Calculations on the product complex of the vapor-phase ligand redistribution WF$_{6}$ + AlH$_{3}$ → WHF$_{5}$ + AlH$_{2}$F (singlet state) with PBE0-D3(BJ)//ωB97X-D3(BJ) (remark: not checked against measurements) yield a ΔH(298 K) relative to separated reactants of -176.2 kJ/mol.